hexagonal Al5 Sn1 Sr5 (P-6m2) / DFT-r2SCAN / bare plasma frequency ωpl 2.55 eV / Fermi-surface rms average of vF 4.52 ×10⁵ m/s / figure of merit ρ0λ 36.0 ×10⁻¹⁶ Ω m² / minimum plasma frequency 2.44 eV / largest principal value of ωp 2.59 eV / ρ0λ along the best axis 33.9 ×10⁻¹⁶ Ω m²
WFe5Al2 (I4/mmm) / DFT-r2SCAN / bare plasma frequency ωpl 2.12 eV / Fermi-surface rms average of vF 1.83 ×10⁵ m/s / figure of merit ρ0λ 22.2 ×10⁻¹⁶ Ω m² / minimum plasma frequency 1.95 eV / largest principal value of ωp 2.20 eV / ρ0λ along the best axis 21.0 ×10⁻¹⁶ Ω m²
α-NbPd3 / DFT-r2SCAN / bare plasma frequency ωpl 4.53 eV / Fermi-surface rms average of vF 5.12 ×10⁵ m/s / figure of merit ρ0λ 13.4 ×10⁻¹⁶ Ω m² / minimum plasma frequency 3.61 eV / largest principal value of ωp 4.93 eV / ρ0λ along the best axis 11.5 ×10⁻¹⁶ Ω m²
orthorhombic Au5 Cu6 In1 (Cmmm) / DFT-r2SCAN / bare plasma frequency ωpl 7.59 eV / Fermi-surface rms average of vF 10.7 ×10⁵ m/s / figure of merit ρ0λ 9.40 ×10⁻¹⁶ Ω m² / minimum plasma frequency 7.35 eV / largest principal value of ωp 7.72 eV / ρ0λ along the best axis 9.05 ×10⁻¹⁶ Ω m²